First-principles data

hexagonal Fe$_{3}$GeTa$_{2}$ in No. 194 | r2SCAN | ΔE$_{f}$ -0.2 eV atom⁻¹
Ca2PF in Pnma | HSE06 | calculated smallest valence-to-conduction band separation at the same k-point 1.68 eV | calculated density 2.58 g cm⁻³
triclinic Na$_{5}$P$_{3}$O$_{10}$·6H$_{2}$O in No. 2 | HSE06 | calculated smallest valence-to-conduction band separation at the same k-point 6.45 eV
trigonal C$_{2}$Na$_{2}$Pd in No. 164 | r²SCAN+rVV10 | shear modulus G 22 GPa | Young's modulus of elasticity 57 GPa
triclinic Ag$_{2}$CdS$_{3}$SeSn in No. 1 | HSE06+D3 | calculated bandgap 1.4 eV
orthorhombic AlNaZn in No. 74 | r2SCAN | net magnetic moment μ 0.0 μB/atom
hexagonal LaSi$_{3}$Ta in No. 194 | the Boltzmann equation for a metal (r²SCAN, scaled by Ziman's formula, with PBEsol's spin-orbit correction) | phonon-limited resistivity at 77 K from the Ziman formula (r2SCAN, including any spin-orbit correction) 6.33 μΩ·cm
orthorhombic BO$_{2}$SeY in No. 36 | r2SCAN | high-frequency dielectric constant ε$_{∞}$ (r2SCAN) 3.96
monoclinic BiK$_{5}$O$_{5}$ in No. 5 | r2SCAN | net magnetic moment μ 0.0 μB/atom
rhombohedral CdFe$_{8}$Mg$_{3}$ in No. 160 | r2SCAN | volume per atom 15 Å³/atom
rhombohedral Nd$_{3}$O$_{6}$Tm in No. 148 | r2SCAN | calculated density 7.06 g cm⁻³ | energy above the lowest-energy combination of other phases -7 meV per atom
orthorhombic OsTaZr in No. 74 | r2SCAN | volume per atom 18 Å³/atom
hexagonal Ca$_{3}$N in No. 193, wavelength: 1064, thickness: 10 | PBEsol | a* (redness/greenness) 15 | b* component in CIE L*a*b* color space 10 | chroma 18 | solar absorptance α$_{s}$ (flat surface) 50 % | luminous transmittance in daylight (10 nm film) 78 % | bandwidth of hyperbolic dispersion 0.00 eV
orthorhombic B$_{2}$SiW$_{2}$ in No. 65 | r2SCAN | volume per atom 11 Å³/atom
trigonal BiInTe in No. 156 | r²SCAN+rVV10 | bulk elastic modulus 25 GPa
rhombohedral Al$_{3}$Hf$_{2}$Mo in No. 166 | r2SCAN | ΔE$_{f}$ -0.5 eV atom⁻¹
hexagonal GeOsSc(0001) surface in No. 189 | r2SCAN | γ$_{surf}$ 2.2 J/m²
orthorhombic Hg$_{5}$Pb(010) surface in No. 59 | r²SCAN+rVV10 | γ$_{surf}$ 0.5 J/m²
monoclinic Be$_{2}$CdSe$_{3}$ in No. 9 | AMSET without the carriers' screening of phonons (r²SCAN's bands fitted to HSE06's, with spin-orbit coupling) | ratio of POP to total scattering rate for holes in the pristine crystal at T = 900 K 97 % | p-type power factor anisotropy at 900 K (AMSET, best-axis peak over worst-axis value at the same doping) 1.6 | p-type PF_max (AMSET, best axis, 900 K) 11.1 μW/(cm K²) | AMSET electrical conductivity at 900 K for a hole concentration of 10¹⁹ cm⁻³ 10 S/cm | hole mobility at p = 10¹⁹ cm⁻³ and 900 K (AMSET) 6 cm2/V·s
orthorhombic Ca$_{11}$Cu$_{4}$In$_{9}$ in No. 65 | r2SCAN | shear modulus G 24 GPa | Young's modulus of elasticity 60 GPa
orthorhombic AgGaS$_{4}$Zn$_{2}$ in No. 31 | HISS | band gap calculated with HISS 3.40 eV | calculated E$_{g}$^dir − E$_{g}$ (HISS) 0.00 eV
monoclinic As$_{2}$Ni$_{5}$O$_{12}$ in No. 12 | Meep, on r²SCAN | WGP ER (λ = 365 nm) 10.1 dB | 365 nm transmittance as a wire-grid polarizer 73 %
triclinic CuO$_{8}$W$_{2}$Zn in No. 1 | r²SCAN+U | calculated smallest valence-to-conduction band separation at the same k-point 1.27 eV | calculated E$_{g}$^SOC 1.18 eV
monoclinic Ag$_{2}$Se$_{2}$Te(11$\bar{1}$) surface in No. 12 | r²SCAN+rVV10 | E$_{vac}$ − E$_{F}$ 4.9 eV